formula, case, method, remark, binding energy (positive if bound) relative to 3 free H atoms (charge +1 before and after) [eV]
Ga vacancy with added 3 H near the interface of SiO2 on the polar faces of GaN, "distance from interface 1 3.3 Å, within GaN, (0001) Ga-face in contact with SiO2", HSE06, one site in one model; a broken-symmetry spin state; not checked against measurements, 13.88